Simulation summary

Q: What does DFT-HSE06 give for interstitial Li in alpha-NbO2 (space group I41/a)?
A: The nearest-neighbour Li–O distance, charge state +1 is 1.82 Å and the nearest-neighbour Li–O distance, charge state 0 is 1.82 Å.